With r²SCAN, we obtain for BaSrCa₂P₂O (space group I4mm) an elastic Debye temperature of 368.9 K.